First-principles data

Calculations on the first transition state in the aqueous cleavage of the Si-H bond of Si(OH)2F-H by OH⁻ (3 further explicit waters, etchant at 1 mol/L, associative path; at this point: Si-O forms) with ωB97M-V/SMD//B3LYP-D4 yield a Wiberg bond order between the central Si and the leaving H of 0.82, an IAO charge on the central Si atom of 1.73 e, an IAO charge q(H) of the leaving atom of -0.24 e and a WBI of the forming Si–O bond of 0.10.

With ωB97M-V/SMD//B3LYP-D4, we obtain for aqueous Si(GeH3)(SiH3)(OH)-H (before any attack on the bond shown by the dash) a Wiberg bond order between the central Si and the leaving H of 0.93, an IAO charge on the central Si atom of 0.74 e, an IAO charge q(H) of the leaving atom of -0.14 e, an energy of the highest occupied molecular orbital of -9.177 eV and an E_LUMO (possibly a diffuse state) of 0.840 eV.

With ωB97M-V/SMD//B3LYP-D4, we obtain for the intermediate in the aqueous oxidation of the Si-H bond of Si-H on the dimer of a nine-atom cage cut from Si(100) and capped with H (a cluster model of silicon) by H2O2 (3 further explicit waters, etchant at 1 mol/L, multistep oxidation; at this point: adduct) a Wiberg bond order between the central Si and the leaving H of 0.89, an IAO charge on the central Si atom of 0.36 e, an IAO charge q(H) of the leaving atom of -0.14 e and a Si-O Wiberg bond order (new bond) of 0.32.

Calculations on the first transition state in the aqueous cleavage of the Si-H bond of Si(SiH3)(OH)2-H (a cluster model of silicon) by HF2⁻ (3 further explicit waters, etchant at 1 mol/L, associative path; at this point: Si-F forms) with ωB97M-V/SMD//B3LYP-D4 yield a Wiberg bond order between the central Si and the leaving H of 0.87, an IAO charge on the central Si atom of 1.22 e, an IAO charge q(H) of the leaving atom of -0.20 e and a WBI of the forming Si–F bond of 0.11.

Calculations on the first transition state in the aqueous cleavage of the Si-H bond of Si(OH)-H on an edge of a ten-atom cage cut from silicon and capped with H, as on a (100) face (a cluster model of silicon) by HF (3 further explicit waters, etchant at 1 mol/L, associative path; at this point: Si-F forms and 2 H transfers) with ωB97M-V/SMD//B3LYP-D4 yield a Wiberg bond order between the central Si and the leaving H of 0.87, an IAO charge on the central Si atom of 0.92 e, an IAO charge q(H) of the leaving atom of -0.18 e and a WBI of the forming Si–F bond of 0.31.

Calculations on the third transition state in the aqueous cleavage of the Si-H bond of Si(NH2)3-H (a cluster model of hydrogen-rich nitride or polysilazane) by water (3 further explicit waters, in pure water, associative path; at this point: Si-H breaks) with ωB97M-V/SMD//B3LYP-D4 yield a Wiberg bond order between the central Si and the leaving H of 0.20, an IAO charge on the central Si atom of 1.72 e and an IAO charge q(H) of the leaving atom of -0.57 e.

With ωB97M-V/SMD//B3LYP-D4, we obtain for the transition state in the aqueous cleavage of the Si-H bond of SiH(SiH3)2-H (a cluster model of silicon) by water (helped by H3PO4) (3 further explicit waters, etchant at 1 mol/L, direct path with no adduct; at this point: Si-O forms, Si-H breaks and 4 H transfers) a Wiberg bond order between the central Si and the leaving H of 0.39, an IAO charge on the central Si atom of 0.44 e, an IAO charge q(H) of the leaving atom of -0.23 e and a WBI of the forming Si–O bond of 0.37.

Calculations on the intermediate in the aqueous cleavage of the Si-H bond of Si(SiH3)2(OH)-H (a cluster model of silicon) by HF (3 further explicit waters, etchant at 1 mol/L, associative path; at this point: adduct) with ωB97M-V/SMD//B3LYP-D4 yield a Wiberg bond order between the central Si and the leaving H of 0.90, an IAO charge on the central Si atom of 0.73 e, an IAO charge q(H) of the leaving atom of -0.17 e and a Si-F Wiberg bond order (new bond) of 0.31.

Calculations on the intermediate in the aqueous cleavage of the Si-H bond of SiH3-H by HF (3 further explicit waters, etchant at 1 mol/L, associative path; at this point: adduct) with ωB97M-V/SMD//B3LYP-D4 yield a Wiberg bond order between the central Si and the leaving H of 0.78, an IAO charge on the central Si atom of 0.68 e, an IAO charge q(H) of the leaving atom of -0.29 e and a Si-F Wiberg bond order (new bond) of 0.27.

With ωB97M-V/SMD//B3LYP-D4, we obtain for the intermediate in the aqueous cleavage of the Si-H bond of Si(GeH3)(SiH3)2-H (a cluster model of SiGe) by water (3 further explicit waters, in pure water, associative path; at this point: adduct) a Wiberg bond order between the central Si and the leaving H of 0.91, an IAO charge on the central Si atom of 0.50 e, an IAO charge q(H) of the leaving atom of -0.14 e and a Si-O Wiberg bond order (new bond) of 0.48.

Calculations on the third transition state in the aqueous cleavage of the Si-H bond of SiF3-H by F⁻ (3 further explicit waters, etchant at 1 mol/L, associative path; at this point: Si-H breaks and 3 H transfers) with ωB97M-V/SMD//B3LYP-D4 yield a Wiberg bond order between the central Si and the leaving H of 0.41, an IAO charge on the central Si atom of 1.89 e and an IAO charge q(H) of the leaving atom of -0.29 e.

Calculations on the second transition state in the aqueous cleavage of the Si-H bond of Si(SiH3)(NH2)(OH)-H (a cluster model of silicon with nitrogen) by F⁻ (3 further explicit waters, etchant at 1 mol/L, associative path; at this point: H transfer) with ωB97M-V/SMD//B3LYP-D4 yield a Wiberg bond order between the central Si and the leaving H of 0.88, an IAO charge on the central Si atom of 1.20 e and an IAO charge q(H) of the leaving atom of -0.20 e.